DFT results

GGA-PBE run on half-Heusler ScAuSn [F-43m] finished: K0 = 90 GPa
GGA-PBEsol run on intermetallic Ru5Ir [R32, No. 155] finished: lowest zone-center optical phonon frequency (negative if imaginary) = 161.3 cm-1